(0001) slab in vacuum with 7 cation layers cleaved from bulk wurtzite AlN (space group P6_3mc), 2×2 supercell, 3 OH⁻ added on the face P points toward and 3 H⁺ on the opposite face, 1 substitutional Sc_Al per 33 Å² in the outermost cation layer of the face P points toward
functional: r2SCAN+rVV10
remark: this method missed its lab check; includes a lasting rearrangement of the host
E_seg, energy with the dopants at the segregated site minus that with them at the film center: -2.001 eV per Sc